Computed values

| compound | space group | method | remark | largest atomic moment [μB] | magnetisation [T] | lead of parallel spins over the best other order [meV per magnetic atom] |
|---|---|---|---|---|---|---|
| Al16Ti7RuO40 | Fmm2, #42 | r2SCAN | the magnetic order is undecided | 1.10 | 0.04 | 0.0 |